Task: estimate the r2SCAN result for AgCu$_8$ (Immm).
Answer: states at the Fermi level 0.28 per eV per atom

Q: What does r2SCAN+U give for Cu$_3$LaO$_{12}$Ti$_4$ (Im$\bar{3}$)?
A: The states at the Fermi level is 0.30 per eV per atom.